Simulation summary

compound, space group, method, result
C8H9CoNO6, P-1, r²SCAN+rVV10, "electrons per atom (filled shells, N 2p) 4.0; band centre from the valence band top (filled shells, N 2p) -6.52 eV; electrons per atom (filled shells, H 1s) 0.5; band centre from the valence band top (filled shells, H 1s) -7.62 eV; electrons per atom (filled shells, Co 3d) 7.2; band centre from the valence band top (filled shells, Co 3d) -1.73 eV"
pyrite-type SnO2, Pa-3, r²SCAN + SOC, valence spin splitting 0.00 meV; valence spin splitting coefficient α 0.00 eV Å; conduction spin splitting 0.00 meV; conduction spin splitting coefficient α 0.00 eV Å